Computed values

crystal; symmetry; system; functional; remark; result
silicon carbide (SiC); F-43m, No. 216; intrinsic SF on (111), normal strain of −3% across the plane (negative = compressive), σ⊥ held at the resulting value and its work included; DFT-r2SCAN; not checked against measurements; fault energy 45.7 mJ/m²
gas-phase dissociative electron attachment e⁻ + InH2(OSiMe3) → InH(OSiMe3)⁻ + H; -; -; B2GP-PLYP-D3(BJ)//ωB97X-D3(BJ); not checked against measurements; thermochemical threshold energy at 0 K 0.81 eV
polar orthorhombic (Pca21) ZrO2 with Ti on 6.25% of the cation sites; -; (001) film at +3% biaxial strain, one quasi-random Zr30Ti2O64 cell; DFT-PBEsol; not checked against measurements; "lattice constant a 5.406 Å; lattice constant b 5.181 Å; lattice constant c 4.983 Å"
singly coordinated O bonded to one Hf near the a-HfO2/monolayer MoS2 interface; -; depth in a-HfO2 = 2.0 Å, relative to interface 1; HSE06+D3(BJ); "one site in one model; a metastable level; this method missed its lab check"; "transition level above valence band of monolayer MoS2 (+1/0) 0.94 eV; transition level below conduction band of monolayer MoS2 (+1/0) 1.18 eV; transition level above valence band of amorphous HfO2 (+1/0) 1.77 eV; transition level below conduction band of amorphous HfO2 (+1/0) 3.79 eV; transition level above valence band of monolayer MoS2 (0/-1) 0.84 eV; transition level below conduction band of monolayer MoS2 (0/-1) 1.28 eV"
CH3CH2CHC* dissociation to CH3CHCHC* + H* at the (111) surface of iridium; -; -; rev-vdW-DF2; this method missed its lab check; activation barrier from the adsorbed reactant 0.76 eV
a-In-Ga-Zn-O (In:Ga:Zn = 3:1:1) containing an F_i defect; -; Q = -1, fluoride ion, CN = 2, r(In–F) = 2.23/2.24 Å; DFT-r2SCAN; a learned potential made the glass; "highest harmonic wavenumber of the defect's atoms, with the host held 314 cm-1; Bader charge of that F -0.80 e"
reaction SiI3CH2CHCH2* → CH2CHCH2* + SiI3* on Si-terminated PtSi(011) (axes b < a < c); -; -; r²SCAN+rVV10//rev-vdW-DF2; "the same calculation in rev-vdW-DF2 missed its lab check; a much lower path may exist; only an estimate, as no saddle converged"; "activation barrier from the adsorbed reactant 1.63 eV; energy of the transition state relative to the gas-phase reactant -0.76 eV"
pristine Mo(110); -; "F atom (bonded to 3 Mo of the surface; one of 2 alike) of reacted MoF6 (split into F4Mo (on Mo) and 2 × F (on Mo)), at a coverage of 0.89/nm²"; RPBE ΔSCF on r²SCAN+rVV10 geometries; "not checked against measurements; other products may be lower"; core-level F 1s binding-energy shift (relative to F bonded to Mo in gaseous MoF6, after adding the adsorbate-free surface's work function) -3.83 eV
gaseous tBuBr; -; name: tert-butyl bromide; ωB97M-V//ωB97X-D3(BJ); -; "Br 4p share of the orbital emptied by vertical ionization 92 %; C 2p share of the orbital emptied by vertical ionization 4 %; root-mean-square radius of the orbital emptied by vertical ionization 1.5 Å"
free-standing (111) slab of monoclinic (P21/c) Hf0.5Zr0.5O2 with 5 cation layers; -; interleaved Hf and Zr planes, both faces modified with 4 NH-for-O replacement(s) each per 49 Å² cell; r²SCAN+rVV10; "not checked against measurements; sensitive to the arrangement of H; the k-mesh can miss a band edge"; "ionisation energy (face with the higher vacuum level) 5.11 eV; ionisation energy (face with the lower vacuum level) 5.08 eV; electron affinity (face with the higher vacuum level) 1.34 eV; electron affinity (face with the lower vacuum level) 1.31 eV; calculated band gap (counting any surface states) 3.77 eV"
single Zr atom on freestanding pristine monolayer 1H-MoSe2; -; -; rev-vdW-DF2 on r²SCAN+rVV10 geometries; "the same calculation in r2SCAN+rVV10 missed its lab check; a lower state that displaces an atom of the sheet isn't counted"; binding energy (at its deepest site, against the free atom, positive if bound) 3.37 eV
NiPr2⁻ formation from SiCl3(NiPr2) by gas-phase DEA with loss of neutral SiCl3; -; -; r²SCAN-D4//ωB97X-D3(BJ); not checked against measurements; thermochemical threshold energy at 0 K 3.04 eV